formula; space group; theory; result
RaCa2Y6O12; P-6; DFT (r2SCAN); "closest Y–O contact distance 2.20 Å; closest Ca–O contact distance 2.47 Å; closest Ra–O contact distance 2.80 Å"
Cs2NaAsF6; Fm-3m; DFT (r2SCAN); "closest As–F contact distance 2.07 Å; closest Na–F contact distance 2.36 Å; closest Cs–F contact distance 3.14 Å"
NdYI6; C2; r2SCAN+rVV10; "closest Y–I contact distance 3.03 Å; closest Nd–I contact distance 3.11 Å"
WCrAlO₆; P3̄1c; r2SCAN+U; "closest Al–O contact distance 1.90 Å; closest W–O contact distance 1.92 Å; closest Cr–O contact distance 2.02 Å"